DFT results

At the r2SCAN+SOC level, tetragonal AgSnBi in I4mm, tetragonal shows an electronic density of states near the Fermi level (within about 0.2 eV) of 0.415 states/eV per atom.
According to DFT-PBEsol, cubic MoMnIrGe in F-43m, cubic (uniaxial strain ∥ [001]: +2%, transverse dimensions constant) (remark: doubtful) has an electronic density of states near the Fermi level (within about 0.2 eV) of 0.349 states/eV per atom, an average electron speed at the Fermi level of 3.266 10⁵ m/s, a spin polarisation in the vicinity of the Fermi level of 46.71 %, a highest spin moment of any atom of 2.682 Bohr magnetons, a magnetocrystalline anisotropy energy E_MCA (positive favors an easy axis) of 0.045 meV per atom and a volumetric magnetocrystalline anisotropy K_mc (positive for easy axis, negative for easy plane) of 0.515 MJ/m³.
At the HSE12s level, cubic Ca8Co in Fm-3m, cubic (uniaxially strained by +1.5% along [110]) (remark: doubtful) shows an electronic density of states near the Fermi level (within about 0.2 eV) of 0.619 states/eV per atom.
According to DFT (LDA), tetragonal PtRhNiAl3 in P4mm, tetragonal (uniaxially strained by -2.4% along [110]) has an electronic density of states near the Fermi level (within about 0.2 eV) of 0.328 states/eV per atom.